We ran DFT-r2SCAN on BaYPt$_2$Ga$_2$ (#164) and found that its gallium 4s occupation number per atom is 1.4, its band center ε_4s − E$_F$ of occupied Ga states is -6.46 eV, its gallium 4p occupation number per atom is 2.3 and its band center ε_4p − E$_F$ of occupied Ga states is -2.65 eV.

When Hf2WCr3 (R-3m) is calculated with DFT-r2SCAN, the hafnium 5d occupation number per atom is 3.0, the band center ε_5d − E$_F$ of occupied Hf states is -1.82 eV, the tungsten 5d occupation number per atom is 5.0, the band center ε_5d − E$_F$ of occupied W states is -2.35 eV, the chromium 3d occupation number per atom is 5.1 and the band center ε_3d − E$_F$ of occupied Cr states is -1.73 eV.

When PtI$_2$Cl$_2$ (#65) is calculated with r²SCAN+rVV10, the platinum 5d occupation number per atom is 8.3, the mean energy of the filled platinum 5d states measured from the valence band edge is -4.08 eV, the iodine 5p occupation number per atom is 4.9, the mean energy of the filled iodine 5p states measured from the valence band edge is -2.64 eV, the chlorine 3p occupation number per atom is 5.4 and the mean energy of the filled chlorine 3p states measured from the valence band edge is -2.41 eV.

We ran r²SCAN+rVV10 on C$_{14}$H$_{15}$NO (#7) and found that its nitrogen 2p occupation number per atom is 4.1 and its mean energy of the filled nitrogen 2p states measured from the valence band edge is -5.68 eV.

We ran DFT-r2SCAN on Mo$_3$CoB$_3$ (#63) and found that its molybdenum 4d occupation number per atom is 5.1, its band center ε_4d − E$_F$ of occupied Mo states is -3.61 eV, its cobalt 3d occupation number per atom is 7.8, its band center ε_3d − E$_F$ of occupied Co states is -2.33 eV, its boron 2p occupation number per atom is 2.5 and its band center ε_2p − E$_F$ of occupied B states is -4.94 eV.

We ran DFT-r2SCAN on Sc$_6$AuSb$_2$ (#189) and found that its scandium 3d occupation number per atom is 1.9, its band center ε_3d − E$_F$ of occupied Sc states is -1.68 eV, its gold 5d occupation number per atom is 9.5, its band center ε_5d − E$_F$ of occupied Au states is -5.46 eV, its antimony 5s occupation number per atom is 1.6 and its band center ε_5s − E$_F$ of occupied Sb states is -10.21 eV.

We ran DFT-r2SCAN on Ca2GaSi (P21/m) and found that its gallium 4s occupation number per atom is 1.4, its band center ε_4s − E$_F$ of occupied Ga states is -6.00 eV, its gallium 4p occupation number per atom is 3.0, its band center ε_4p − E$_F$ of occupied Ga states is -1.79 eV, its silicon 3p occupation number per atom is 3.6 and its band center ε_3p − E$_F$ of occupied Si states is -2.04 eV.

When Zr$_2$CuAl$_3$ (#166) is calculated with DFT-r2SCAN, the zirconium 4d occupation number per atom is 3.2, the band center ε_4d − E$_F$ of occupied Zr states is -1.67 eV, the copper 3d occupation number per atom is 9.7, the band center ε_3d − E$_F$ of occupied Cu states is -3.48 eV, the aluminum 3p occupation number per atom is 2.4 and the band center ε_3p − E$_F$ of occupied Al states is -3.23 eV.

When BaPt4Ge (C2/m) is calculated with DFT-r2SCAN, the germanium 4p occupation number per atom is 2.7 and the band center ε_4p − E$_F$ of occupied Ge states is -4.31 eV.

When Sc4TiAl3 (P4/mmm) is calculated with DFT-r2SCAN, the scandium 3d occupation number per atom is 1.9, the band center ε_3d − E$_F$ of occupied Sc states is -1.41 eV, the titanium 3d occupation number per atom is 2.9, the band center ε_3d − E$_F$ of occupied Ti states is -0.93 eV, the aluminum 3p occupation number per atom is 2.5 and the band center ε_3p − E$_F$ of occupied Al states is -2.16 eV.

When La3Ni7Rh2 (R-3m) is calculated with DFT-r2SCAN, the lanthanum 5d occupation number per atom is 2.5, the band center ε_5d − E$_F$ of occupied La states is -2.83 eV, the lanthanum 4f occupation number per atom is 0.3, the band center ε_4f − E$_F$ of occupied La states is -1.86 eV, the nickel 3d occupation number per atom is 8.8 and the band center ε_3d − E$_F$ of occupied Ni states is -1.87 eV.

When InCm$_2$SbO$_7$ (#74) is calculated with DFT-r2SCAN, the oxygen 2p occupation number per atom is 4.9 and the mean energy of the filled oxygen 2p states measured from the valence band edge is -3.09 eV.

When Sc3P2Te (P-3m1) is calculated with DFT-r2SCAN, the scandium 3d occupation number per atom is 1.8, the band center ε_3d − E$_F$ of occupied Sc states is -3.05 eV, the phosphorus 3p occupation number per atom is 4.1, the band center ε_3p − E$_F$ of occupied P states is -3.33 eV, the tellurium 5s occupation number per atom is 1.7 and the band center ε_5s − E$_F$ of occupied Te states is -12.23 eV.

We ran r²SCAN+rVV10 on K$_2$Cu$_2$HgCl$_6$ (#12) and found that its chlorine 3p occupation number per atom is 5.6 and its mean energy of the filled chlorine 3p states measured from the valence band edge is -3.63 eV.

We ran r²SCAN+rVV10 on C$_{16}$H$_{14}$N$_4$NiO$_6$S$_4$ (#2) and found that its nickel 3d occupation number per atom is 8.7, its mean energy of the filled nickel 3d states measured from the valence band edge is -1.10 eV, its carbon 2p occupation number per atom is 2.4, its mean energy of the filled carbon 2p states measured from the valence band edge is -6.05 eV, its oxygen 2p occupation number per atom is 4.5 and its mean energy of the filled oxygen 2p states measured from the valence band edge is -4.91 eV.

We ran DFT-r2SCAN on cubic perovskite LaGaO$_3$ and found that its gallium 4p occupation number per atom is 0.7, its mean energy of the filled gallium 4p states measured from the valence band edge is -3.69 eV, its oxygen 2p occupation number per atom is 4.9 and its mean energy of the filled oxygen 2p states measured from the valence band edge is -1.86 eV.

When ZrMnIn5 (P4/mmm) is calculated with DFT-r2SCAN, the indium 5p occupation number per atom is 2.1 and the band center ε_5p − E$_F$ of occupied In states is -3.52 eV.

When Ca$_2$TiSn$_2$O$_8$ (#12) is calculated with DFT-r2SCAN, the oxygen 2p occupation number per atom is 5.1 and the mean energy of the filled oxygen 2p states measured from the valence band edge is -1.74 eV.

When CsScCl$_3$ (#194) is calculated with r²SCAN+rVV10, the cesium 5p occupation number per atom is 6.0, the band center ε_5p − E$_F$ of occupied Cs states is -11.11 eV, the scandium 3d occupation number per atom is 1.7, the band center ε_3d − E$_F$ of occupied Sc states is -3.71 eV, the chlorine 3p occupation number per atom is 5.6 and the band center ε_3p − E$_F$ of occupied Cl states is -6.61 eV.

We ran r²SCAN+rVV10 on Ta$_3$TeBr$_4$Cl$_3$ (#156) and found that its tantalum 5d occupation number per atom is 3.7, its mean energy of the filled tantalum 5d states measured from the valence band edge is -2.63 eV, its tellurium 5s occupation number per atom is 1.8, its mean energy of the filled tellurium 5s states measured from the valence band edge is -10.84 eV, its tellurium 5p occupation number per atom is 4.1 and its mean energy of the filled tellurium 5p states measured from the valence band edge is -2.40 eV.

When Cs$_3$RbOs$_2$O$_8$ (#164) is calculated with DFT-r2SCAN, the cesium 5p occupation number per atom is 5.9, the mean energy of the filled cesium 5p states measured from the valence band edge is -8.91 eV, the rubidium 4p occupation number per atom is 5.9, the mean energy of the filled rubidium 4p states measured from the valence band edge is -11.17 eV, the osmium 5d occupation number per atom is 5.1 and the mean energy of the filled osmium 5d states measured from the valence band edge is -6.01 eV.

We ran DFT-r2SCAN on monoclinic Mg$_4$Zn$_7$ and found that its zinc 3d occupation number per atom is 10 and its band center ε_3d − E$_F$ of occupied Zn states is -7.96 eV.

When KUO$_3$Br (#63) is calculated with DFT-r2SCAN, the oxygen 2p occupation number per atom is 4.4, the mean energy of the filled oxygen 2p states measured from the valence band edge is -2.68 eV, the bromine 4p occupation number per atom is 5.5 and the mean energy of the filled bromine 4p states measured from the valence band edge is -1.33 eV.

When C$_{15}$H$_{16}$N$_2$O$_3$ (#2) is calculated with r²SCAN+rVV10, the nitrogen 2p occupation number per atom is 4.1 and the mean energy of the filled nitrogen 2p states measured from the valence band edge is -5.67 eV.

When CrPd6Te (P4/mmm) is calculated with DFT-r2SCAN, the tellurium 5p occupation number per atom is 3.8 and the band center ε_5p − E$_F$ of occupied Te states is -5.33 eV.

When InVI$_2$F (#123) is calculated with r²SCAN+U+rVV10, the iodine 5p occupation number per atom is 5.3, the mean energy of the filled iodine 5p states measured from the valence band edge is -3.10 eV, the fluorine 2p occupation number per atom is 5.7 and the mean energy of the filled fluorine 2p states measured from the valence band edge is -5.32 eV.

When ScFeNiP$_2$ (#119) is calculated with DFT-r2SCAN, the phosphorus 3p occupation number per atom is 3.8 and the band center ε_3p − E$_F$ of occupied P states is -5.59 eV.

We ran r²SCAN+U on K$_4$Cr$_2$O$_7$ (#5) and found that its potassium 3p occupation number per atom is 6.0, its mean energy of the filled potassium 3p states measured from the valence band edge is -13.64 eV, its chromium 3d occupation number per atom is 4.0, its mean energy of the filled chromium 3d states measured from the valence band edge is -4.89 eV, its oxygen 2p occupation number per atom is 4.9 and its mean energy of the filled oxygen 2p states measured from the valence band edge is -3.89 eV.

We ran DFT-r2SCAN on PbY2O2 (I4/mmm) and found that its oxygen 2p occupation number per atom is 4.9 and its band center ε_2p − E$_F$ of occupied O states is -4.57 eV.

When C$_{10}$H$_{18}$BF$_3$NO$_3$PS (#2) is calculated with r²SCAN+rVV10, the sulfur 3p occupation number per atom is 1.4, the mean energy of the filled sulfur 3p states measured from the valence band edge is -6.38 eV, the fluorine 2p occupation number per atom is 5.1 and the mean energy of the filled fluorine 2p states measured from the valence band edge is -6.33 eV.

When Zr$_2$NbMoC$_4$ (#160) is calculated with DFT-r2SCAN, the zirconium 4d occupation number per atom is 2.8, the niobium 4d occupation number per atom is 3.8, the molybdenum 4d occupation number per atom is 4.8, the carbon 2p occupation number per atom is 3.3 and the band center ε_2p − E$_F$ of occupied C states is -3.82 eV.

We ran r²SCAN+rVV10 on Nb$_2$PtSe$_4$S$_2$ (#12) and found that its platinum 5d occupation number per atom is 8.6, its band center ε_5d − E$_F$ of occupied Pt states is -3.51 eV, its niobium 4d occupation number per atom is 4.0, its selenium 4p occupation number per atom is 4.3, its band center ε_4p − E$_F$ of occupied Se states is -3.20 eV and its sulfur 3p occupation number per atom is 4.4.